Relaxed structures from a DFT study of Al on Ga's site next to a vacancy of Ga in GaN (P63mc)

They can include metastable forms and reference structures, such as a clean host or a free molecule. Learned potentials proposed many of the starting structures, and made any amorphous part.

A periodic cell (AlGa76N78, charge -3), relaxed in HSE06:
155
Lattice="11.1438 -2.7574 5.1846 -1.592 -8.2721 10.3692 6.3679 -5.5148 -10.3692" pbc="T T T"
N 7.959 -6.434 -8.417
Ga 6.37 -7.354 -7.778
N 6.376 -7.355 -5.831
N 12.746 -7.354 -5.821
N 9.557 -7.349 -5.832
N 4.776 -4.6 -5.834
Ga 6.368 -9.19 -5.161
Ga 9.55 -9.187 -5.184
Ga 4.784 -6.437 -5.185
Ga 7.963 -6.43 -5.186
Ga 11.15 -6.435 -5.186
N 9.557 -9.181 -3.251
N 4.769 -6.434 -3.252
N 7.973 -6.435 -3.252
N 6.365 -9.192 -3.235
N 12.734 -9.192 -3.232
N 15.918 -9.2 -3.228
N 11.15 -6.433 -3.23
N 3.188 -3.676 -3.23
N 6.368 -3.689 -3.221
Ga 11.126 -10.103 -2.574
Ga 14.324 -10.112 -2.591
Ga 9.546 -7.357 -2.589
Ga 12.74 -7.353 -2.594
Ga 15.933 -7.347 -2.609
Ga 4.779 -4.615 -2.574
Ga 7.958 -4.616 -2.572
Ga 4.787 -10.107 -2.52
Ga 7.949 -10.103 -2.534
Ga 6.371 -7.364 -2.536
N 4.589 -10.269 -0.689
N 8.133 -10.207 -0.701
N 6.371 -7.157 -0.7
N 6.322 -12.854 -0.626
N 11.189 -10.102 -0.63
N 14.341 -10.111 -0.646
N 3.182 -7.355 -0.64
N 9.567 -7.347 -0.64
N 12.745 -7.348 -0.637
N 4.747 -4.564 -0.628
N 7.993 -4.567 -0.626
N 11.151 -4.59 -0.632
N 3.171 -1.829 -0.634
Ga 14.327 -11.95 0.001
Al 4.769 -11.921 -0.019
Ga 7.937 -11.903 -0.011
Ga 11.129 -11.943 -0.011
Ga 3.234 -9.217 -0.017
Ga 9.516 -9.208 -0.01
Ga 12.751 -9.192 0.005
Ga 4.811 -6.463 -0.011
Ga 7.931 -6.464 -0.009
Ga 11.139 -6.438 0
Ga 14.335 -6.432 -0.002
Ga 3.175 -3.668 0.001
Ga 6.372 -3.698 -0.012
Ga 1.583 -0.895 -0.004
N 4.768 -11.963 1.901
N 14.325 -11.943 1.936
N 9.56 -14.715 1.956
N 7.962 -11.961 1.956
N 11.145 -11.951 1.951
N 3.171 -9.19 1.954
N 9.565 -9.19 1.959
N 12.743 -9.189 1.959
N 1.592 -6.434 1.953
N 4.769 -6.424 1.956
N 7.968 -6.425 1.959
N 11.147 -6.433 1.958
N 3.178 -3.671 1.957
N 6.37 -3.677 1.953
N 9.558 -3.665 1.963
N 6.367 -9.192 2.182
Ga 4.805 -10.102 2.539
Ga 9.546 -12.864 2.583
Ga 12.749 -12.858 2.604
Ga 6.359 -12.849 2.573
Ga 7.931 -10.094 2.555
Ga 11.141 -10.109 2.585
Ga 14.341 -10.117 2.595
Ga 3.197 -7.361 2.584
Ga 6.366 -7.387 2.557
Ga 9.541 -7.361 2.584
Ga 12.739 -7.354 2.592
Ga 1.592 -4.598 2.592
Ga 4.777 -4.602 2.584
Ga 7.964 -4.602 2.586
Ga 11.144 -4.594 2.593
Ga 3.185 -1.833 2.588
Ga 6.378 -1.84 2.592
N 6.359 -12.866 4.536
N 9.541 -12.875 4.545
N 1.587 -10.108 4.547
N 11.146 -10.108 4.547
N 3.183 -7.352 4.546
N 9.549 -7.353 4.549
N 12.73 -7.355 4.548
N 1.591 -4.595 4.54
N 4.773 -4.588 4.542
N 7.959 -4.598 4.548
N 11.144 -4.605 4.548
N 14.352 -15.65 4.571
N 12.695 -12.86 4.551
N 4.743 -10.134 4.559
N 7.986 -10.129 4.567
N 6.361 -7.321 4.569
Ga 6.362 -9.195 5.098
Ga 12.763 -14.695 5.172
Ga 7.953 -11.95 5.183
Ga 4.77 -11.95 5.19
Ga 11.132 -11.95 5.181
Ga 3.187 -9.194 5.185
Ga 9.55 -9.198 5.181
Ga 12.75 -9.204 5.179
Ga 1.593 -6.434 5.189
Ga 4.774 -6.429 5.19
Ga 7.95 -6.436 5.183
Ga 11.14 -6.44 5.18
Ga 6.368 -3.678 5.183
Ga 9.55 -3.682 5.184
N 12.737 -14.706 7.136
N 7.956 -11.956 7.143
N 11.135 -11.948 7.14
N 3.181 -9.189 7.145
N 6.363 -9.193 7.108
N 9.555 -9.188 7.14
N 1.582 -6.443 7.123
N 4.764 -6.428 7.148
N 7.959 -6.435 7.142
N 11.144 -6.436 7.134
Ga 9.548 -12.868 7.781
Ga 12.742 -12.862 7.769
Ga 1.594 -10.109 7.781
Ga 4.781 -10.113 7.766
Ga 7.95 -10.109 7.758
Ga 11.146 -10.11 7.772
Ga 6.358 -7.361 7.763
Ga 9.551 -7.352 7.777
Ga -0.006 -7.338 7.788
Ga 3.166 -7.342 7.797
N 4.786 -10.121 9.729
N 7.968 -10.097 9.718
N 11.147 -10.11 9.721
N 3.189 -7.391 9.742
N 6.367 -7.356 9.723
N 9.556 -7.347 9.722
Ga 7.967 -11.932 10.374
Ga 11.147 -11.943 10.374
Ga 3.191 -9.203 10.366
Ga 6.372 -9.191 10.369
Ga 9.557 -9.184 10.366
N 11.144 -11.948 12.328
N 6.378 -9.191 12.328
N 9.558 -9.197 12.297
Ga 7.983 -10.093 12.985

A periodic cell (AlGa76N78, net moment 3 μB), relaxed in HSE06:
155
Lattice="11.1438 -2.7574 5.1846 -1.592 -8.2721 10.3692 6.3679 -5.5148 -10.3692" pbc="T T T"
N 7.956 -6.436 -8.413
Ga 6.366 -7.352 -7.774
N 9.549 -7.351 -5.82
N 12.736 -7.357 -5.844
N 6.367 -7.348 -5.817
N 4.771 -4.594 -5.834
Ga 6.367 -9.188 -5.183
Ga 4.774 -6.428 -5.18
Ga 7.961 -6.429 -5.181
Ga 11.149 -6.438 -5.195
N 6.367 -3.893 -3.302
N 6.366 -9.185 -3.229
N 9.553 -9.19 -3.232
N 12.737 -9.189 -3.233
N 15.92 -9.192 -3.233
N 4.768 -6.433 -3.223
N 7.966 -6.434 -3.224
N 11.148 -6.437 -3.235
N 3.176 -3.683 -3.227
Ga 4.777 -10.11 -2.591
Ga 7.957 -10.1 -2.591
Ga 11.146 -10.1 -2.592
Ga 14.33 -10.102 -2.59
Ga 9.558 -7.355 -2.593
Ga 12.738 -7.353 -2.594
Ga 15.916 -7.354 -2.604
Ga 6.367 -7.347 -2.591
Ga 4.743 -4.597 -2.553
Ga 7.991 -4.598 -2.553
N 6.37 -12.87 -0.637
N 4.777 -10.11 -0.636
N 7.961 -10.11 -0.637
N 11.144 -10.11 -0.637
N 14.328 -10.109 -0.635
N 6.369 -7.352 -0.637
N 12.735 -7.353 -0.637
N 3.187 -7.348 -0.635
N 9.55 -7.349 -0.638
N 4.808 -4.578 -0.613
N 7.928 -4.579 -0.612
N 11.137 -4.596 -0.636
N 3.177 -1.842 -0.629
Ga 4.776 -11.95 -0.004
Ga 7.962 -11.953 0
Ga 11.144 -11.95 0.011
Ga 14.328 -11.951 0.005
Ga 3.184 -9.19 -0.003
Ga 6.369 -9.19 -0.003
Ga 9.552 -9.189 0
Ga 12.735 -9.192 0.002
Ga 4.781 -6.427 0.001
Ga 7.957 -6.428 0.002
Ga 11.142 -6.434 0.002
Ga 14.327 -6.435 -0.001
Ga 3.194 -3.677 0.013
Al 6.368 -3.666 -0.018
Ga 9.542 -3.677 0.011
Ga 1.591 -0.921 0.004
N 6.367 -3.693 1.906
N 9.542 -14.702 1.953
N 4.776 -11.949 1.953
N 7.961 -11.949 1.951
N 11.143 -11.949 1.961
N 14.328 -11.949 1.957
N 3.183 -9.191 1.954
N 6.369 -9.192 1.954
N 9.553 -9.192 1.954
N 12.733 -9.194 1.956
N 1.593 -6.432 1.954
N 4.776 -6.435 1.952
N 7.963 -6.437 1.955
N 11.141 -6.436 1.957
N 3.182 -3.677 1.962
N 9.549 -3.678 1.961
Ga 6.368 -1.848 2.55
Ga 6.372 -12.87 2.584
Ga 9.551 -12.874 2.59
Ga 12.736 -12.874 2.59
Ga 4.776 -10.11 2.575
Ga 7.964 -10.114 2.585
Ga 11.142 -10.113 2.595
Ga 14.322 -10.115 2.596
Ga 9.55 -7.355 2.596
Ga 12.726 -7.359 2.597
Ga 3.186 -7.348 2.584
Ga 6.368 -7.349 2.584
Ga 1.592 -4.594 2.596
Ga 4.784 -4.592 2.583
Ga 7.949 -4.594 2.583
Ga 11.133 -4.598 2.597
Ga 3.185 -1.835 2.592
N 14.33 -15.626 4.546
N 6.372 -12.866 4.537
N 9.552 -12.867 4.548
N 12.737 -12.866 4.547
N 1.587 -10.116 4.535
N 4.776 -10.108 4.545
N 7.963 -10.115 4.538
N 11.144 -10.109 4.549
N 3.187 -7.347 4.536
N 6.367 -7.349 4.536
N 4.777 -4.593 4.542
N 7.957 -4.596 4.541
N 11.143 -4.598 4.55
N 9.552 -7.355 4.551
N 12.742 -7.352 4.551
N 1.591 -4.595 4.55
Ga 4.775 -11.943 5.148
Ga 3.185 -9.192 5.145
Ga 6.365 -9.193 5.147
Ga 12.731 -14.71 5.17
Ga 7.961 -11.951 5.184
Ga 11.144 -11.949 5.182
Ga 9.551 -9.193 5.188
Ga 12.736 -9.19 5.186
Ga 1.595 -6.433 5.187
Ga 4.777 -6.43 5.178
Ga 7.958 -6.433 5.184
Ga 11.146 -6.435 5.189
Ga 3.185 -3.675 5.181
Ga 6.368 -3.672 5.177
Ga 9.549 -3.678 5.18
N 12.733 -14.708 7.128
N 7.966 -11.955 7.143
N 11.144 -11.949 7.138
N 9.562 -9.194 7.143
N 2.987 -9.08 7.065
N 6.562 -9.081 7.068
N 1.59 -6.424 7.142
N 4.777 -6.424 7.136
N 7.963 -6.425 7.141
N 11.143 -6.434 7.143
Ga 9.56 -12.875 7.778
Ga 12.733 -12.873 7.766
Ga 1.562 -10.139 7.806
Ga 7.988 -10.139 7.807
Ga 11.153 -10.113 7.781
Ga 0.002 -7.355 7.778
Ga 9.55 -7.354 7.779
Ga 3.196 -7.315 7.804
Ga 6.358 -7.316 7.805
N 7.969 -10.114 9.741
N 11.148 -10.112 9.736
N 3.188 -7.353 9.738
N 6.367 -7.352 9.74
N 9.553 -7.353 9.734
N 4.777 -10.163 9.858
Ga 3.211 -9.214 10.341
Ga 6.342 -9.213 10.342
Ga 11.142 -11.952 10.371
Ga 9.554 -9.191 10.375
N 11.133 -11.953 12.325
N 6.378 -9.187 12.323
N 9.557 -9.191 12.327
Ga 7.959 -10.107 12.959

A periodic cell (AlGa76N78, charge +1), relaxed in HSE06:
155
Lattice="11.1438 -2.7574 5.1846 -1.592 -8.2721 10.3692 6.3679 -5.5148 -10.3692" pbc="T T T"
N 7.963 -6.434 -8.418
Ga 6.369 -7.348 -7.79
N 9.552 -7.354 -5.822
N 12.743 -7.351 -5.822
N 6.368 -7.345 -5.837
N 4.778 -4.593 -5.826
Ga 6.373 -9.189 -5.244
Ga 4.778 -6.43 -5.195
Ga 7.961 -6.432 -5.19
Ga 11.145 -6.436 -5.183
N 6.579 -9.071 -3.314
N 9.562 -9.192 -3.232
N 12.737 -9.189 -3.234
N 15.92 -9.189 -3.237
N 4.776 -6.424 -3.234
N 7.965 -6.425 -3.233
N 11.143 -6.434 -3.23
N 3.184 -3.677 -3.233
N 6.369 -3.675 -3.233
Ga 8.007 -10.144 -2.568
Ga 11.156 -10.113 -2.592
Ga 14.329 -10.104 -2.605
Ga 9.554 -7.352 -2.593
Ga 12.733 -7.353 -2.59
Ga 15.919 -7.353 -2.594
Ga 6.362 -7.298 -2.57
Ga 4.777 -4.581 -2.592
Ga 7.963 -4.585 -2.592
N 14.331 -10.102 -0.652
N 6.336 -12.852 -0.617
N 7.967 -10.116 -0.633
N 11.148 -10.113 -0.638
N 3.189 -7.352 -0.634
N 6.365 -7.351 -0.633
N 9.551 -7.354 -0.639
N 12.735 -7.352 -0.638
N 4.776 -4.597 -0.639
N 7.959 -4.594 -0.638
N 11.143 -4.592 -0.636
N 3.184 -1.835 -0.641
N 4.774 -10.16 -0.362
Ga 14.323 -11.946 -0.059
Al 4.775 -12.016 0.021
Ga 7.954 -11.953 0.013
Ga 11.14 -11.951 -0.005
Ga 6.409 -9.173 0.012
Ga 9.564 -9.189 0.004
Ga 12.738 -9.188 -0.004
Ga 4.776 -6.428 0.015
Ga 7.967 -6.428 0.003
Ga 11.144 -6.431 -0.002
Ga 14.327 -6.433 -0.003
Ga 3.185 -3.675 -0.002
Ga 6.367 -3.676 0
Ga 1.593 -0.925 0.001
N 4.774 -11.961 1.915
N 14.116 -11.826 1.872
N 1.595 -6.436 1.948
N 9.549 -14.708 1.954
N 7.956 -11.949 1.959
N 11.131 -11.95 1.952
N 3.176 -9.189 1.963
N 6.374 -9.19 1.962
N 9.553 -9.191 1.955
N 12.73 -9.181 1.953
N 4.775 -6.435 1.96
N 7.959 -6.436 1.954
N 11.139 -6.43 1.952
N 3.186 -3.676 1.95
N 6.366 -3.68 1.953
N 9.546 -3.679 1.957
Ga 6.365 -12.87 2.591
Ga 9.54 -12.873 2.595
Ga 12.688 -12.901 2.616
Ga 4.775 -10.12 2.58
Ga 7.966 -10.112 2.598
Ga 11.143 -10.11 2.593
Ga 14.334 -10.053 2.614
Ga 9.552 -7.353 2.593
Ga 3.184 -7.35 2.599
Ga 6.368 -7.35 2.599
Ga 12.731 -7.34 2.591
Ga 1.598 -4.599 2.58
Ga 4.774 -4.595 2.593
Ga 7.952 -4.602 2.593
Ga 11.142 -4.596 2.592
Ga 3.183 -1.841 2.593
Ga 6.355 -1.847 2.594
N 6.365 -12.867 4.542
N 9.549 -12.871 4.546
N 1.591 -10.109 4.549
N 4.776 -10.114 4.534
N 7.962 -10.111 4.548
N 11.145 -10.112 4.546
N 3.185 -7.353 4.55
N 6.369 -7.352 4.548
N 9.552 -7.353 4.547
N 12.737 -7.351 4.544
N 1.598 -4.602 4.534
N 4.777 -4.595 4.546
N 7.961 -4.593 4.546
N 11.145 -4.595 4.546
N 14.359 -15.608 4.567
N 12.729 -12.873 4.551
Ga 12.739 -14.71 5.2
Ga 7.957 -11.951 5.181
Ga 4.776 -11.947 5.183
Ga 11.131 -11.949 5.187
Ga 14.285 -11.93 5.197
Ga 3.187 -9.194 5.18
Ga 6.366 -9.194 5.176
Ga 9.552 -9.191 5.182
Ga 12.73 -9.186 5.183
Ga 1.593 -6.437 5.18
Ga 4.776 -6.433 5.183
Ga 7.96 -6.434 5.183
Ga 11.144 -6.434 5.181
Ga 3.186 -3.678 5.18
Ga 6.367 -3.676 5.183
Ga 9.553 -3.681 5.183
N 12.735 -14.706 7.145
N 11.142 -11.952 7.137
N 7.961 -11.95 7.134
N 3.187 -9.195 7.135
N 6.365 -9.194 7.129
N 9.553 -9.192 7.139
N 1.597 -6.442 7.142
N 4.776 -6.434 7.137
N 7.96 -6.433 7.14
N 11.145 -6.434 7.139
Ga 9.55 -12.868 7.778
Ga 12.728 -12.87 7.784
Ga 1.6 -10.116 7.775
Ga 4.778 -10.11 7.775
Ga 7.955 -10.112 7.762
Ga 11.149 -10.114 7.765
Ga 0.046 -7.373 7.811
Ga 3.196 -7.363 7.777
Ga 6.365 -7.358 7.763
Ga 9.553 -7.353 7.757
N 4.775 -10.11 9.731
N 7.953 -10.111 9.717
N 11.151 -10.111 9.718
N 3.175 -7.353 9.731
N 6.361 -7.359 9.718
N 9.552 -7.351 9.737
Ga 9.552 -9.194 10.311
Ga 7.959 -11.946 10.368
Ga 11.144 -11.947 10.368
Ga 3.183 -9.193 10.369
Ga 6.366 -9.194 10.363
N 9.553 -9.429 12.242
N 11.148 -11.954 12.326
N 6.361 -9.198 12.325
Ga 7.913 -10.127 12.996

A periodic cell (AlGa76N78, charge +1, net moment 2 μB), relaxed in HSE06:
155
Lattice="11.1438 -2.7574 5.1846 -1.592 -8.2721 10.3692 6.3679 -5.5148 -10.3692" pbc="T T T"
N 7.959 -6.437 -8.419
Ga 6.367 -7.353 -7.778
N 9.551 -7.352 -5.822
N 12.736 -7.357 -5.838
N 6.368 -7.349 -5.822
N 4.769 -4.596 -5.839
Ga 6.369 -9.188 -5.188
Ga 4.775 -6.431 -5.188
Ga 7.961 -6.433 -5.188
Ga 11.147 -6.437 -5.192
N 6.367 -3.919 -3.314
N 6.364 -9.187 -3.234
N 9.552 -9.192 -3.235
N 12.738 -9.189 -3.235
N 15.922 -9.192 -3.237
N 4.769 -6.438 -3.229
N 7.965 -6.439 -3.229
N 11.147 -6.437 -3.236
N 3.177 -3.683 -3.231
Ga 4.777 -10.11 -2.593
Ga 7.956 -10.097 -2.595
Ga 11.146 -10.096 -2.595
Ga 14.332 -10.099 -2.594
Ga 6.367 -7.353 -2.594
Ga 9.561 -7.358 -2.596
Ga 12.738 -7.353 -2.596
Ga 15.915 -7.355 -2.609
Ga 4.728 -4.615 -2.56
Ga 8.006 -4.616 -2.56
N 6.37 -12.87 -0.64
N 4.777 -10.11 -0.639
N 7.962 -10.108 -0.642
N 11.145 -10.112 -0.641
N 14.328 -10.109 -0.64
N 3.186 -7.35 -0.64
N 6.37 -7.352 -0.641
N 9.552 -7.35 -0.643
N 12.735 -7.353 -0.641
N 4.807 -4.578 -0.62
N 7.929 -4.579 -0.619
N 11.135 -4.596 -0.64
N 3.177 -1.844 -0.636
Ga 4.776 -11.948 -0.004
Ga 7.955 -11.943 -0.003
Ga 11.145 -11.942 0.013
Ga 14.336 -11.942 0.001
Ga 3.185 -9.191 -0.004
Ga 6.369 -9.191 -0.005
Ga 9.553 -9.189 -0.004
Ga 12.736 -9.191 -0.002
Ga 4.777 -6.438 -0.003
Ga 7.962 -6.44 -0.001
Ga 11.144 -6.435 -0.002
Ga 14.326 -6.436 -0.009
Ga 3.188 -3.681 0.013
Al 6.368 -3.744 0.017
Ga 9.547 -3.681 0.011
Ga 1.58 -0.919 0.001
N 7.964 -11.951 1.946
N 9.554 -9.191 1.948
N 1.595 -6.431 1.949
N 4.777 -6.432 1.946
N 7.963 -6.434 1.949
N 6.367 -3.688 1.911
N 9.545 -14.704 1.959
N 14.327 -11.951 1.952
N 4.778 -11.949 1.953
N 11.144 -11.95 1.958
N 3.184 -9.191 1.954
N 6.37 -9.191 1.953
N 12.734 -9.194 1.951
N 11.141 -6.436 1.952
N 3.184 -3.677 1.958
N 9.548 -3.676 1.957
Ga 6.374 -12.871 2.579
Ga 9.552 -12.865 2.596
Ga 12.736 -12.865 2.597
Ga 4.777 -10.11 2.571
Ga 7.967 -10.113 2.578
Ga 11.142 -10.11 2.591
Ga 14.32 -10.118 2.592
Ga 9.551 -7.356 2.591
Ga 12.723 -7.362 2.592
Ga 3.186 -7.346 2.578
Ga 6.37 -7.348 2.578
Ga 1.59 -4.595 2.592
Ga 4.776 -4.595 2.588
Ga 7.957 -4.597 2.588
Ga 11.132 -4.601 2.593
Ga 3.178 -1.84 2.597
Ga 6.368 -1.847 2.577
N 14.33 -15.626 4.546
N 6.375 -12.869 4.532
N 9.553 -12.868 4.547
N 12.737 -12.866 4.547
N 1.585 -10.117 4.531
N 7.967 -10.117 4.532
N 11.146 -10.11 4.544
N 9.553 -7.354 4.545
N 12.744 -7.351 4.545
N 3.188 -7.345 4.531
N 6.368 -7.346 4.531
N 1.592 -4.594 4.545
N 4.778 -4.593 4.54
N 7.957 -4.595 4.539
N 11.141 -4.599 4.544
N 4.776 -10.109 4.552
Ga 4.776 -11.952 5.124
Ga 3.179 -9.189 5.124
Ga 6.374 -9.189 5.125
Ga 12.734 -14.708 5.174
Ga 7.962 -11.951 5.178
Ga 11.145 -11.947 5.18
Ga 9.555 -9.192 5.179
Ga 12.736 -9.191 5.181
Ga 1.595 -6.431 5.179
Ga 4.778 -6.43 5.172
Ga 7.962 -6.432 5.177
Ga 11.146 -6.436 5.184
Ga 3.184 -3.676 5.179
Ga 6.369 -3.675 5.18
Ga 9.55 -3.679 5.179
N 12.734 -14.709 7.127
N 7.965 -11.955 7.14
N 11.144 -11.948 7.134
N 9.565 -9.192 7.136
N 2.967 -9.068 7.054
N 6.584 -9.068 7.056
N 1.586 -6.423 7.136
N 4.778 -6.424 7.133
N 7.967 -6.424 7.135
N 11.145 -6.433 7.138
Ga 9.565 -12.877 7.774
Ga 12.733 -12.873 7.76
Ga 1.542 -10.143 7.798
Ga 8.01 -10.143 7.799
Ga 11.158 -10.113 7.775
Ga -0.001 -7.353 7.776
Ga 9.556 -7.351 7.775
Ga 3.19 -7.296 7.797
Ga 6.365 -7.296 7.798
N 7.969 -10.115 9.735
N 11.149 -10.113 9.729
N 3.19 -7.351 9.733
N 6.366 -7.35 9.735
N 9.552 -7.353 9.729
N 4.777 -10.158 10
Ga 11.14 -11.951 10.363
Ga 3.142 -9.173 10.378
Ga 6.411 -9.172 10.379
Ga 9.566 -9.188 10.371
N 11.13 -11.95 12.319
N 6.375 -9.189 12.328
N 9.554 -9.191 12.322
Ga 7.967 -10.112 12.965

A periodic cell (AlGa76N78, charge -1, net moment 2 μB), relaxed in HSE06:
155
Lattice="11.1438 -2.7574 5.1846 -1.592 -8.2721 10.3692 6.3679 -5.5148 -10.3692" pbc="T T T"
N 7.955 -6.435 -8.414
Ga 6.365 -7.352 -7.775
N 12.736 -7.357 -5.851
N 9.548 -7.351 -5.815
N 6.368 -7.346 -5.817
N 4.773 -4.592 -5.839
Ga 6.365 -9.19 -5.188
Ga 4.775 -6.426 -5.183
Ga 7.962 -6.424 -5.18
Ga 11.152 -6.435 -5.2
N 6.365 -3.919 -3.321
N 6.369 -9.184 -3.232
N 9.557 -9.189 -3.23
N 12.74 -9.183 -3.236
N 15.924 -9.185 -3.233
N 4.77 -6.432 -3.225
N 7.968 -6.43 -3.223
N 11.15 -6.431 -3.237
N 3.179 -3.682 -3.228
Ga 4.777 -10.11 -2.601
Ga 7.962 -10.101 -2.595
Ga 11.156 -10.11 -2.596
Ga 14.331 -10.107 -2.593
Ga 9.562 -7.351 -2.596
Ga 6.371 -7.344 -2.593
Ga 12.739 -7.349 -2.598
Ga 15.919 -7.35 -2.608
Ga 7.998 -4.584 -2.553
Ga 4.743 -4.597 -2.547
N 6.371 -12.869 -0.641
N 4.779 -10.109 -0.644
N 7.964 -10.11 -0.642
N 11.146 -10.11 -0.64
N 14.331 -10.106 -0.635
N 6.371 -7.352 -0.641
N 12.737 -7.35 -0.639
N 3.189 -7.349 -0.639
N 9.552 -7.348 -0.641
N 4.808 -4.58 -0.61
N 7.925 -4.577 -0.612
N 11.139 -4.595 -0.638
N 3.174 -1.842 -0.628
Ga 7.969 -11.955 -0.005
Ga 11.154 -11.959 -0.002
Ga 14.319 -11.959 -0.01
Ga 4.778 -11.949 -0.008
Ga 3.186 -9.19 -0.007
Ga 6.372 -9.19 -0.007
Ga 9.555 -9.19 -0.004
Ga 12.737 -9.192 -0.002
Ga 4.783 -6.427 0
Ga 7.959 -6.422 0
Ga 11.143 -6.431 -0.001
Ga 14.331 -6.433 -0.004
Ga 3.197 -3.675 0.015
Al 6.366 -3.65 -0.001
Ga 1.592 -0.921 0.003
N 4.78 -11.946 1.948
N 7.962 -11.946 1.945
N 3.187 -9.191 1.948
N 6.373 -9.19 1.943
N 9.555 -9.191 1.948
N 4.778 -6.438 1.948
N 6.368 -3.711 1.926
N 9.531 -14.696 1.97
N 11.144 -11.948 1.955
N 14.33 -11.947 1.951
N 12.734 -9.192 1.954
N 1.6 -6.433 1.953
N 7.967 -6.44 1.951
N 11.143 -6.436 1.955
N 3.184 -3.677 1.965
N 9.549 -3.678 1.956
Ga 6.368 -1.849 2.526
Ga 6.376 -12.868 2.58
Ga 9.551 -12.871 2.592
Ga 12.737 -12.878 2.582
Ga 4.785 -10.105 2.579
Ga 7.963 -10.111 2.589
Ga 11.141 -10.115 2.592
Ga 14.324 -10.117 2.591
Ga 6.372 -7.352 2.59
Ga 9.55 -7.357 2.597
Ga 12.727 -7.359 2.597
Ga 3.19 -7.349 2.582
Ga 1.592 -4.595 2.594
Ga 4.785 -4.598 2.59
Ga 7.952 -4.599 2.588
Ga 11.132 -4.596 2.594
Ga 3.185 -1.833 2.597
N 14.334 -15.627 4.544
N 6.376 -12.865 4.531
N 9.555 -12.864 4.55
N 12.739 -12.863 4.544
N 1.59 -10.115 4.531
N 4.784 -10.103 4.533
N 7.968 -10.117 4.527
N 11.147 -10.107 4.545
N 9.553 -7.355 4.549
N 3.189 -7.346 4.531
N 6.368 -7.344 4.527
N 1.592 -4.595 4.55
N 4.775 -4.594 4.546
N 7.962 -4.597 4.544
N 11.143 -4.598 4.548
N 12.744 -7.351 4.55
Ga 4.782 -11.931 5.135
Ga 3.199 -9.194 5.134
Ga 12.731 -14.71 5.161
Ga 7.962 -11.941 5.186
Ga 11.145 -11.946 5.18
Ga 6.382 -9.183 5.23
Ga 9.544 -9.196 5.196
Ga 12.736 -9.191 5.185
Ga 1.598 -6.436 5.186
Ga 4.785 -6.435 5.182
Ga 7.953 -6.439 5.195
Ga 11.143 -6.436 5.189
Ga 3.187 -3.675 5.184
Ga 6.371 -3.672 5.173
Ga 9.55 -3.678 5.181
N 2.966 -9.07 7.048
N 12.736 -14.707 7.122
N 7.968 -11.948 7.14
N 11.15 -11.948 7.136
N 9.578 -9.198 7.144
N 6.466 -9.136 7.087
N 1.595 -6.424 7.141
N 4.785 -6.424 7.134
N 7.967 -6.41 7.143
N 11.146 -6.432 7.143
Ga 9.555 -12.861 7.774
Ga 12.736 -12.871 7.761
Ga 1.562 -10.139 7.811
Ga 7.916 -10.087 7.768
Ga 11.149 -10.109 7.779
Ga 0.005 -7.353 7.773
Ga 6.366 -7.404 7.766
Ga 9.541 -7.359 7.769
Ga 3.211 -7.315 7.801
N 7.966 -10.111 9.73
N 11.152 -10.112 9.736
N 3.189 -7.356 9.736
N 6.368 -7.356 9.73
N 9.555 -7.352 9.729
N 4.758 -10.177 9.9
Ga 6.316 -9.23 10.317
Ga 11.144 -11.951 10.366
Ga 7.947 -11.936 10.368
Ga 3.226 -9.225 10.351
Ga 9.544 -9.195 10.361
N 11.134 -11.953 12.323
N 6.383 -9.185 12.325
N 9.56 -9.191 12.321
Ga 7.957 -10.105 12.952
